DFT results

According to HSE06 on r²SCAN geometries, an O atom (bonded to 2 In, 1 Ga and 1 Zn; 3.62 Å from the defect) at interstitial H (charge -1; as a hydroxyl; nearest metals Zn at 2.3 Å, Ga at 2.4 Å, Ga at 2.4 Å, In at 2.8 Å and In at 2.9 Å) in In-Ga-Zn oxide (amorphous, 2:2:1 metal atomic ratio) (remark: such values missed their lab check; a learned potential made the glass; it may ionize in a larger cell; metals trap two of the electrons, and in HSE06 such forms are almost never as stable as charge +1) has a ¹⁷O NMR quadrupolar coupling parameter C_Q of 3.25 MHz.

According to r²SCAN-D4//ωB97X-D3(BJ), gaseous MoOCl2⁻ (doublet, anion of: dichlorooxomolybdenum) has a ΔEel(doublet → quartet) of 0.11 eV.

According to DFT (PBEsol), polar orthorhombic (Pca21) ZrO2 with Ge on 9.38% of the cation sites (stress-free, one quasi-random Zr29Ge3O64 cell, single domain, axis 1 the long one and 3 along the polarization as counted from fluorite) (remark: not checked against measurements) has a stiffness matrix element C11 of 283 GPa, a stiffness matrix element C22 of 362 GPa, a stiffness matrix element C33 of 374 GPa, a stiffness matrix element C23 of 136 GPa, a stiffness matrix element C13 of 101 GPa and a stiffness matrix element C12 of 118 GPa.

At the transition-state theory on optB88-vdW//r²SCAN+rVV10 level, the reaction [CH2O]* + Mo(NtBu)2(NMe2)2 → NMe2* + [CH2O]Mo(NtBu)2(NMe2)* (Mo(NtBu)2(NMe2)2 = bis(tert-butylimido)bis(dimethylamido)molybdenum) at a full inhibitor layer of trimethoxy(propyl)silane (bound by Si(nPr)(OMe)3 → SiC5H13O2* + CH2O* + ½ H2; 2.0 per nm²) on clean W(110) (1.48 nm² cell, gas at 10 Pa) (remark: not checked against measurements; an unconfirmed saddle; with estimated vibrations) shows an Arrhenius activation energy of the surface reaction starting from the adsorbed state at 250 °C of 2.45 eV, a log10(k/s⁻¹) from the adsorbed state at 250 °C of -14.3, a log10(k_rev/s⁻¹) at 250 °C of 7.7 and a log10 of forward reaction events per site per second at 250 °C, disregarding the reverse reaction of -19.7.

At the HSE06 on r²SCAN geometries level, an O atom (bonded to 2 In and 2 Zn; 2.82 Å from the defect) at an O vacancy (charge +2; the missing O was bonded to 1 In and 2 Ga; nearest metals Ga at 2.0 Å, In at 2.1 Å, Ga at 2.3 Å, Zn at 2.7 Å and In at 3.4 Å) in In-Ga-Zn oxide (amorphous, 3:1:1 metal atomic ratio) (remark: such values missed their lab check; a learned potential made the glass; the sign means little, as η is near 1) shows a ¹⁷O NMR quadrupolar coupling parameter C_Q of 3.25 MHz.

According to RPBE//r²SCAN+rVV10, the reaction Ga(CH3)3(g) + H* → Ga(CH3)2* + CH4(g) (exchange with a surface group; the molecule's C atom bonds to the surface group's H atom, and the rest of the molecule stays on the surface) at a surface N adatom on H-covered GaN(0001) with a 2×2 N-adatom reconstruction (1.05 nm² cell) (remark: not checked against measurements) has a net reaction energy including product desorption, from separated reactants to separated products of -0.51 eV, an E_rxn with the gaseous product still adsorbed, relative to the separated reactants of -0.38 eV and an E_des of the gaseous product of -0.13 eV.

At the ωB97M-V with measured sublimation enthalpies level, the reaction MoCp(CO)2(NO)(g) + 11 N2O(g) → Mo(s) + 7 CO2(g) + 5/2 H2(g) + 23/2 N2(g) (remark: this method missed its lab check) shows a ΔH_rxn(298 K) of -36.65 eV.

According to r2SCAN meta-GGA, an O atom (bonded to 2 In and 1 Ga at 1.81 to 2.07 Å) in amorphous oxide of In and Ga in the atomic ratio 3:1 (defect-free, quenched sample 3) (remark: such values missed their lab check; a learned potential made the glass) has a ¹⁷O NMR quadrupolar coupling parameter C_Q of 6.28 MHz and an asymmetry ηQ of the quadrupole coupling tensor of 0.07.

According to TASK on r²SCAN geometries, Si₃Ge:B (P-4m2, [B] = 2.5×10²⁰ cm⁻³, 2.08% of Ge sites) (ordered alloy, periodic array of neutral dopants, at the undoped r2SCAN lattice, no spin-orbit coupling) (remark: not checked against measurements) has a calculated EC − EV of the undoped host of 0.756 eV.

At the r²SCAN + a Boltzmann size-effect model level, HfNi2Si2 in I4/mmm ((100) top surface, current along [010], single crystal with fully diffuse surfaces) (remark: not checked against measurements; its bulk resistivity comes from a calculation that missed its lab check) shows a 295 K resistivity of a 5 nm-thick film of 27.0 μΩ·cm, a 295 K resistivity of a 10 nm-thick film of 21.3 μΩ·cm and a 295 K resistivity of a 20 nm-thick film of 18.2 μΩ·cm.

At the r2SCAN meta-GGA level, an O atom (bonded to 2 In, 1 Ga and 1 Zn; 2.69 Å from the defect) at interstitial H (charge -1; as H on metal; nearest metals Zn at 1.7 Å, In at 1.8 Å, In at 2.7 Å, Zn at 3.3 Å and In at 3.4 Å) in In-Ga-Zn oxide (amorphous, 1:3:6 metal atomic ratio) (remark: such values missed their lab check; a learned potential made the glass; usually not the lowest form at this charge) shows a ¹⁷O NMR quadrupolar coupling parameter C_Q of -1.36 MHz and an asymmetry ηQ of the quadrupole coupling tensor of 0.73.

According to rev-vdW-DF2, CpH adsorbed on Mo/Si-terminated tetragonal MoSi2(110) has a minimum adsorbate–surface C–Si distance of 1.94 Å, a minimum adsorbate–surface C–Mo distance of 2.35 Å and a longest C-C bond length in the adsorbate of 1.54 Å.